1. orthorhombic Sc9Hf2Zr (Immm): r2SCAN electronic density of states near the Fermi level (within about 0.4 eV) 1.500 states/eV per atom
2. tetragonal Mn4Fe2AlPb (I4/mmm): LDA (remark: doubtful: it relaxed to a cell whose proportions differ from the given one's by over 8%) electronic density of states near the Fermi level (within about 0.4 eV) 1.152 states/eV per atom, spin polarization near the Fermi level 19.19 %, max. atomic spin moment m_s 1.788 Bohr magnetons, mixing enthalpy with respect to P4/mmm Mn2FePb and P4/mmm Mn2FeAl 65.69 meV atom⁻¹